Simulation summary

Task: estimate the HSE result for Sc(Hf)–Zr(Hf) in monoclinic HfO2 (0 charge state, S = 1/2, symmetry close to C1).
Answer: total hafnium spin population -0.03 electrons, total oxygen spin population 1.04 electrons, total scandium spin population -0.01 electrons and total zirconium spin population 0.00 electrons